Calculated properties

a-InGaZnO4 (low density, 4.75 g/cc), O atom (neighbours Zn at 1.89 Å (which has 3 O), Ga at 1.92 Å (4 O), Ga at 2.13 Å (5 O), In at 2.22 Å (5 O); 1.81 Å from the defect) at an O vacancy (charge +2; the missing O was bonded to 1 In, 1 Ga and 2 Zn; nearest metals Zn at 2.0 Å, Ga at 2.1 Å, Zn at 2.1 Å, In at 2.9 Å and Zn at 3.1 Å) by HSE06 ΔSCF on r²SCAN geometries (remark: not checked against measurements; a learned potential made the glass; without the cell's charged background, about 0.2 eV higher per unit of positive charge) → O 1s binding energy relative to the average for oxygen in the defect-free film 0.86 eV